DFT results

Compound; Space group; Case; Functional; Remark; Result; observed
rhombohedral LaGaO3; R-3c; -; DFT (PBE); -; static dielectric constant κ 43.2; LaGaO3 (orthorhombic perovskite, Pnma): static permittivity = 26
AlTiBi2O6; I4mm; -; DFT (PBEsol); -; "electronic density of states near the Fermi level (within about 0.4 eV) 0.265 states/eV per atom; spin polarization near the Fermi level 25.31 %; maximum local spin moment 0.315 μ_B"; -
TiHfN2; P4/mmm; (110) surface, 6.6 Å slab; DFT (PBE); doubtful: it includes the strain energy of another functional's geometry; E_surf 1.31 J/m²; -
elemental tin; -; (110)-oriented slab, ≈10 Å thick, Sn → Si substitution at the outermost Sn sites; DFT (PBEsol); -; "mean nearest-neighbor separation 2.775 angstrom; thickness d from the bottommost to the topmost atom 7.447 angstrom; shortest interatomic distance between a substituted site and the remainder of the film 2.694 angstrom"; -